Calculated properties

monolayer WSSe (S side down) on HfTe2 / r2SCAN+rVV10 with HSE06 band edges (remark: this method failed a lab check: a barrier's change between two contacts, against spectra) / barrier height Φ_Bn 0.845 eV / barrier height Φ_Bp 1.09 eV
W3Co/amorphous SiO2 gate stack / r²SCAN (remark: a learned potential made the glass) / effective metal work function 4.18 eV / Φ_m of the separated electrode 4.32 eV / unrelaxed work of separation 1.66 J/m^2